First-principles data

We ran r2SCAN meta-GGA on an O atom (bonded to 3 Zn; to 1 In and 3 Zn without the defect; 3.13 Å from the defect) at interstitial H (charge -1; as H on metal; nearest metals Zn at 1.6 Å, Zn at 1.7 Å, Zn at 3.2 Å, Zn at 3.2 Å and Zn at 3.2 Å) in amorphous InZnO_x (In/Zn = 1/2) (remark: such values missed their lab check; a learned potential made the glass; usually not the lowest form at this charge) and found that its ¹⁷O quadrupolar coupling constant C_Q is 3.87 MHz and its quadrupolar asymmetry parameter η$_{Q}$ is 0.23.
When the reaction AlH(Cp)* → Al(Cp)* + H* on Al/Ru-terminated RuAl(110) is calculated with harmonic transition-state theory on r²SCAN+rVV10//rev-vdW-DF2 (remark: the same calculation in rev-vdW-DF2 missed its lab check on barriers; an adsorbate's ring lies on the surface, and has nearly left its metal; the slab's lower magnetic state isn't used), the log10 of the forward rate constant in s⁻¹ at 200 °C is 12.0, the log10 of the forward rate constant in s⁻¹ at 300 °C is 12.2 and the log10 of the forward rate constant in s⁻¹ at 400 °C is 12.4.
When P on Si's site with added H near the interface of SiO2 on Si0.75Ge0.25(001) strained to Si (3.5 Å into the Si0.75Ge0.25 from interface 1) is calculated with HSE06 hybrid DFT (remark: one site in one model; shallow levels aren't counted; the passivant doesn't stay bonded at the defect), the lowest-energy charge state with the Fermi level at the Si$_{0.75}$Ge$_{0.25}$ valence band edge is 2 e and the thermodynamically stable charge state at E$_{F}$ = E$_{CBM}$ in Si$_{0.75}$Ge$_{0.25}$ is 0.00 e.
We ran r²SCAN on PBEsol geometries on amorphous Ta54N36O10 (melt-quenched) (remark: a learned potential made the glass) and found that its approximate Ta contribution to the projected density of states at the Fermi level is 91 %, its approximate N contribution to the projected density of states at the Fermi level is 7 % and its approximate O contribution to the projected density of states at the Fermi level is 2 %.
We ran r²SCAN-D4//ωB97X-D3(BJ) on gaseous Se(NH2)(OtBu) (name: amido(tert-butoxo)selenium) (remark: not checked against measurements) and found that its first vertical ionization energy is 8.23 eV, its adiabatic ionization potential is 7.60 eV, its electron affinity E(optimized neutral) − E(optimized anion) is 0.46 eV and its E(neutral) − E(anion) at the anion's equilibrium geometry is 2.01 eV.
We ran r²SCAN+rVV10 on a substrate-free ZrO$_{2}$ film 6 cation layers thick, cut parallel to the (001) plane of the antipolar Pbca crystal (bare surfaces, (hkl) referred to 10.1 × 5.3 × 5.1 Å, 1 Ti-for-Zr substitution per 53 Å² cell, dopants in the outermost cation layer) (remark: not checked against measurements; the k-mesh can miss a band edge) and found that its E$_{vac}$ − E$_{VBM}$ at the surface closest to the dopants is 7.15 eV, its ionization energy (IE) on the side opposite the dopants is 6.96 eV, its electron affinity (EA) at the face closest to the dopants is 3.76 eV, its electron affinity E$_{ea}$ of the film face away from the dopants is 3.57 eV and its calculated band gap (counting any surface states) is 3.39 eV.
When the etch step (*N)2(*NH)SiH + H2O(g) → (*N)2SiH(OH)···*NH2 (H2O adding across the Si-N back bond (to *NH)) on β-Si3N4(0001) with 6.0 Si-H and 6.0 NH per nm² (1.50 nm² cell) is calculated with rev-vdW-DF2//r²SCAN+rVV10 (remark: not checked against measurements), the E$_{ads}$ of the reactant (negative if bound) is -0.37 eV and the reaction energy from separated reactants to product is 0.54 eV.
We ran r²SCAN-D4/SMD//B3LYP-D4 on the aqueous oxidation of the Si-Si bond of SiH2(NH2)-SiH3 (a cluster model of silicon-rich nitride) by H2O2 (pathway other than the lowest located, oxidation via two or more elementary steps, 3 additional waters treated explicitly, 1 molar etchant) (remark: this method missed its lab check; rough, as a constrained structure stands in for a saddle) and found that its Gibbs energy of activation at 25 °C taken as the largest increase from the reactants or any preceding minimum is 65.4 kJ mol⁻¹.
When a (110) superlattice of perovskite CaTiO3 and CaZrO3 (1 and 1 cation planes in turn, stress-free, space group P21/c, pseudocubic axes a ≤ b) is calculated with DFT (PBEsol) (remark: the same calculation in PBEsol on the r2SCAN+rVV10 structure missed its lab check), the ε$_{∞}$,aa is 5.20, the b-axis optical permittivity is 5.14 and the ε^∞_cc is 4.84.
We ran harmonic transition-state theory on RPBE//rev-vdW-DF2 on the reaction of adsorbed H$_{2}$O with adsorbed fluorine to form adsorbed HF and adsorbed OH on Al/Cu-terminated η2-CuAl(001), with cell axes ordered b < c < a and found that its log10(k$_{rev}$/s⁻¹) at 300 °C, per site at unit coverages is 12.3.
When Os incorporated on the Al sublattice (OsAl) in α-aluminium oxide (R-3c) (charge +2, spin 3/2, about C3 symmetry, nucleus: Al with 6 O at 1.84 to 1.98 Å, 3.52 Å from the atom with the most spin, mean of 3 alike) is calculated with r²SCAN on HSE06 geometries (remark: the sign means little, as η is near 1), the ²⁷Al nuclear quadrupole coupling constant (NQCC) is 2.38 MHz.
We ran r2SCAN meta-GGA on the recoil ejection of Hf(NH2) from the surface of aminated monoclinic HfO$_{2}$(001) with 3.8 bridging NH$_{2}$ and 3.8 bridging OH per nm² (collective kick of the Hf(NH$_{2}$) unit (shared ligands in) along the surface normal, outward, 5 Hf–O and 1 N–Hf bonds to the surface, Hf at −2.15 Å relative to the highest atom, 1.06 nm² cell, 0 K) (remark: on a coarse k-mesh that may miss the band edges) and found that its calculated slab band gap before the recoil is 4.31 eV.
We ran HSE06 on r²SCAN geometries on an O atom (bonded to 1 In and 2 Ga; 2.96 Å from the defect) at an O vacancy holding one H (charge -1; as H on metal; the missing O was bonded to 1 In, 2 Ga and 1 Zn; nearest metals Zn at 1.9 Å, Ga at 1.9 Å, In at 2.5 Å, Ga at 2.9 Å and Ga at 3.1 Å) in amorphous InGaZnO$_{4}$ (remark: such values missed their lab check; a learned potential made the glass; it may ionize in a larger cell; metals trap two of the electrons, and in HSE06 such forms are almost never as stable as charge +1; includes a lasting rearrangement of the glass) and found that its ¹⁷O quadrupolar coupling constant C_Q is 5.78 MHz.
We ran binary-encounter-Bethe (BEB) theory on G0W0 levels//ωB97X-D3(BJ) on gaseous Hf(OEt)3 (name: triethoxohafnium) (remark: not checked against measurements) and found that its total electron ionization cross section at 8 eV is 0.512 Å², its total electron ionization cross section at 10 eV is 0.985 Å², its total electron ionization cross section at 12 eV is 2.18 Å², its total electron ionization cross section at 15 eV is 4.89 Å², its total electron ionization cross section at 20 eV is 10.9 Å² and its total electron ionization cross section at 30 eV is 19.6 Å².
When initially clean, siloxane-terminated α-quartz SiO$_{2}$(0001) with 7.0 O/nm² replaced by Cl (2 Cl per O) (A = 1.44 nm² per surface cell) is calculated with rev-vdW-DF2//r²SCAN+rVV10 (remark: a rebuilt layer, which a real surface needn't reach), the change in vacuum level on surface modification, aligned to the potential in the slab interior is 0.06 eV.
When interstitial H near SiO$_{2}$ on the (0001)/(000-1) faces of 4H-SiC, model 3 (interface 1, 4H-SiC(0001) (Si face) against a-SiO$_{2}$, site 3.1 Å into the SiO$_{2}$, nearest neighbours 1 O for charge +1 and 1 Si for charge -1) is calculated with r2SCAN meta-GGA (remark: one site in one model; a metastable level in HSE06; its rebonding leaves an atom further out short of a bond; the defect moves or rebonds away from this site; its depth differs with its charge; the same calculation in HSE06 missed its lab check), the position of the +1/0 charge transition level relative to the valence-band maximum of 4H-SiC is 1.62 eV.